Computed values

Crystal; Symmetry; System; Method; Phonon-limited resistivity at 77 K by Ziman's formula in r2SCAN, with any correction for spin-orbit coupling [μΩ cm]
Ta₃B₄; Immm; spin-orbit: if heavy; the Boltzmann equation for a metal (r2SCAN, scaled by Ziman's formula, with PBEsol's spin-orbit correction); 1.20